* monoclinic Ca₄N₄Si [P2₁/c, #14], calcium interstitial (Caᵢ): r²SCAN with HSE06 band edges (remark: further charges may be stable) transition level ε(+1/+2) measured from the VBM 2.33 eV, transition level ε(+1/+2) measured down from the CBM 0.13 eV, transition level ε(0/+1) measured from the VBM 2.43 eV, transition level ε(0/+1) measured down from the CBM 0.03 eV